{"compound": "reaction Al(C2H5)2(EtCp)* → Al(C2H5)(EtCp)* + C2H5* on Al/Ru-terminated RuAl(110)", "method": "harmonic transition-state theory on optB88-vdW//rev-vdW-DF2", "remark": "the same calculation in rev-vdW-DF2 missed its lab check on barriers", "reactive sticking coefficient at 300 °C (log10)": 0.0}
{"compound": "gas-phase ion-pair formation e⁻ + Si(NMe2)3(OEt) → Si(NMe2)2(OEt)⁻ + NMe2⁺ (rearranged) + e⁻", "method": "ωB97M-V//ωB97X-D3(BJ)", "remark": "not checked against measurements", "thermochemical threshold at 0 K [eV]": 8.88}
{"compound": "2H-tungsten disulphide", "space_group": "P6₃/mmc, no. 194", "system": "N–N defect pair (N_S–N_S), 2H polytype, at the measured lattice, charge 0, Cs symmetry", "method": "r²SCAN", "average N–W distance over 3 neighbors for the second of the defect's two N atoms [angstrom]": 2.011, "average distance between one of the two defect N atoms and 3 neighboring W atoms [angstrom]": 2.011, "net integrated spin magnetization [μB]": 0}
{"compound": "gas-phase oxidative addition WCp2 + SiH2Cl2 → W(SiH2Cl)Cp2Cl", "method": "ωB97M-V//ωB97X-D3(BJ)", "Eckart transmission coefficient κ at 100 °C (highest TS, triplet pathway)": 1, "Eckart transmission coefficient κ at 200 °C (highest TS, triplet pathway)": 1, "Eckart transmission coefficient κ at 300 °C (highest TS, triplet pathway)": 1, "Eckart transmission coefficient κ at 400 °C (highest TS, triplet pathway)": 1}
{"compound": "gas-phase dissociation V(O)Et3⁺ (rearranged) → V(O)Et2 + C2H5⁺", "method": "ωB97M-V//ωB97X-D3(BJ)", "remark": "not checked against measurements", "energy of dissociation at 0 K [eV]": 3.70}
{"compound": "MgO (magnesia)", "space_group": "Fm3̄m, no. 225", "system": "H–Na defect pair (Hᵢ–Na_Mg), charge -1, spin 1/2, about C3v symmetry, nucleus: Na with 1 H at 1.84 Å and 6 O at 2.18 to 2.30 Å, part of the defect, 1.84 Å from the atom with the most spin", "method": "HSE06", "remark": "this charge is never the stable one; the isotropic part lacks core polarization", "principal ²³Na hyperfine coupling constant (smallest in magnitude) [MHz]": -1.73, "principal ²³Na hyperfine coupling constant (intermediate in magnitude) [MHz]": -1.73, "largest-magnitude principal value of the ²³Na hyperfine tensor [MHz]": 12.4}
{"compound": "diamond cubic silicon", "system": "Pt–Bi defect pair (Pt_Si–Bi_Si), in its lowest form at each charge", "method": "DD-r²SCAN", "remark": "the spin is unsure", "lowest principal value of the elastic dipole tensor for q = +1, E_F = E_VBM (positive = expansive) [eV]": 3.1, "median eigenvalue of P_ij for q = +1 and E_F = E_v (positive = lattice expansion) [eV]": 3.1, "maximum eigenvalue of the elastic dipole tensor P_ij for q = +1 and E_F = E_VBM (positive = expansive) [eV]": 20.2}
{"compound": "NiCl₂* on Si-terminated NiSi₂(111) precovered by N(CH₃)₂* at 3.5 nm⁻²", "system": "1.15 nm² cell", "method": "rev-vdW-DF2", "remark": "it may split as it lands", "total net Bader charge summed over the adsorbate atoms [e]": -1.10, "adsorbate-induced work function change [eV]": 0.73, "ω_max of the adsorbate (harmonic) [cm⁻¹]": 368}